crystal, system, theory, remark, result
F-43m InP containing 6.1×10²⁰ cm⁻³ of Mn_In defects (3.12% of In sites), "q = 0 dopants in a periodic supercell, undoped-host r2SCAN+rVV10 lattice parameters, -43m site symmetry, scalar-relativistic", LAK on r2SCAN geometries, not checked against measurements, magnetic moment per dopant atom 4 μ_B; Mn magnetic moment 4.06 μ_B; magnetic moment on the atoms neighboring Mn -0.20 μ_B
β-Ga2O3 (C2/m) with 4.17% Mn occupancy of the Ga sublattice (N_Mn = 1.6×10²¹ cm⁻³), "periodic supercell, dopant charge state q = 0, site next to 6 O, undoped r2SCAN cell parameters, site point group m, SOC not included", TASK on r2SCAN geometries, "not checked against measurements; another form is close in energy, and other methods may prefer it", magnetic moment per dopant atom 4 μ_B; Mn magnetic moment 3.86 μ_B; magnetic moment on the atoms neighboring Mn -0.06 μ_B
cubic BN (F-43m) with Cd at 1.56% of the B positions and a dopant density of 1.3 × 10²¹ /cm³, "neutral dopants in a periodic supercell, undoped r2SCAN lattice parameters, without SOC", HSE06 on r2SCAN geometries, not checked against measurements, magnetic moment per dopant atom 1 μ_B; Cd magnetic moment 0.14 μ_B; magnetic moment on the atoms neighboring Cd 0.48 μ_B
"β-Ga2O3:Ce (C2/m, [Ce] = 6.3×10²⁰ cm⁻³, on 1.67% of Ga sites)", "r2SCAN cell dimensions of the dopant-free crystal, periodic neutral dopants on 6-coordinate sites with O ligands, spin-orbit effects excluded", r2SCAN, "not checked against measurements; dopant states pin the Fermi level, so the carrier count is an estimate", magnetic moment per dopant atom -0.77 μ_B; Ce magnetic moment -0.71 μ_B; magnetic moment on the atoms neighboring Ce 0.04 μ_B
"hexagonal SiC (4H, P6₃mc) containing 7.6×10²⁰ Cd atoms/cm³ in place of 1.56% of the C atoms", "ordered array of neutral impurities on hexagonal (h) sites, 4 nearest-neighbor Si, pure host's r2SCAN lattice, local symmetry 3m, spin-orbit coupling neglected", LAK on r2SCAN geometries, not checked against measurements, magnetic moment per dopant atom 2 μ_B; Cd magnetic moment 0.42 μ_B; magnetic moment on the atoms neighboring Cd 0.45 μ_B
F-43m AlAs containing 6.8×10²⁰ cm⁻³ of Ge_Al defects (3.12% of Al sites), "neutral dopants in a periodic supercell, undoped r2SCAN lattice parameters, without SOC", r2SCAN, not checked against measurements, magnetic moment per dopant atom 0.71 μ_B; Ge magnetic moment 0.11 μ_B; magnetic moment on the atoms neighboring Ge 0.18 μ_B
α-Ga2O3:Mo (R-3c) with 1.56% of Ga replaced by Mo (6.5 × 10^20 cm^-3), "neutral dopants in a periodic supercell, undoped r2SCAN lattice parameters, without SOC", TASK on r2SCAN geometries, not checked against measurements, magnetic moment per dopant atom 3 μ_B; Mo magnetic moment 2.61 μ_B; magnetic moment on the atoms neighboring Mo 0.00 μ_B
4H-SiC (space group P6₃mc) in which Be replaces 6.25% of the C atoms (3.0×10²¹ cm⁻³), "periodic array of neutral dopants, site beside 4 Si (quasi-cubic), at the undoped r2SCAN lattice, site symmetry 3m", r2SCAN, "not checked against measurements; another form is close in energy, and other methods may prefer it; the moment in the relaxation may come from a coarse k-mesh", magnetic moment per dopant atom 0.63 μ_B
R3m InGaZnO4 with 11.1% of the In atoms replaced by Pb (1.4×10²¹ cm⁻³), "ordered uncharged dopants in a crystal with separate gallium and zinc layers, r2SCAN-optimized lattice of the undoped material, spin-orbit effects ignored", TASK on r2SCAN geometries, not checked against measurements, magnetic moment per dopant atom 1 μ_B; Pb magnetic moment 0.33 μ_B; magnetic moment on the atoms neighboring Pb 0.64 μ_B
nitrogen-doped 2H-MoTe2 (P63/mmc) at a doping level of 2.6×10²⁰ atoms/cm³ (1% Te-site substitution), "neutral dopants periodically arranged in the layered bulk, cell fixed to the undoped r2SCAN+rVV10 one, spin-orbit interaction omitted", LAK on r2SCAN+rVV10 geometries, not checked against measurements, magnetic moment per dopant atom 0.99 μ_B; N magnetic moment 0.14 μ_B; magnetic moment on the atoms neighboring N -0.15 μ_B
MgZnO2 in space group Pmc2₁ doped to 1.3×10²¹ cm⁻³ with Ce on the Zn sublattice (6.25% of sites), "ordered alloy, neutral dopants in a periodic supercell, undoped r2SCAN lattice parameters, without SOC", r2SCAN, "not checked against measurements; dopant states pin the Fermi level, so the carrier count is an estimate", magnetic moment per dopant atom 1.01 μ_B; Ce magnetic moment 0.89 μ_B; magnetic moment on the atoms neighboring Ce -0.03 μ_B
4H-SiC (space group P6₃mc) in which O replaces 2.78% of the Si atoms (1.3×10²¹ cm⁻³), "ordered neutral dopants, h site next to 4 C, undoped-host r2SCAN lattice, site symmetry Cs, no SOC", TASK on r2SCAN geometries, "not checked against measurements; another form is close in energy, and other methods may prefer it", magnetic moment per dopant atom 2 μ_B; O magnetic moment 0.15 μ_B; magnetic moment on the atoms neighboring O 0.86 μ_B